We ran r2SCAN+rVV10 on tBuCOOH adsorbed on Mo(110), with half a layer of O in threefold hollows (2×1) (coverage 0.89 per nm², intact) and found that its shortest bond from adsorbate O to surface Mo is 2.22 Å, its shortest hydrogen bond (O-H···O, from the adsorbate's H to the acceptor) is 1.45 Å, its largest change in O-H bond length on adsorption is 0.073 Å, its largest change in C-O bond length on adsorption is -0.071 Å and its largest change in C-C bond length on adsorption is -0.012 Å.